First-principles data

r²SCAN+rVV10 run on WF6 adsorbed on monolayer WS2 (freestanding), coverage 0.72 per nm², intact finished: minimum nonbonded W(ads)···S(surf) distance = 4.30 Å, largest Δr(W–F) upon adsorption = 0.002 Å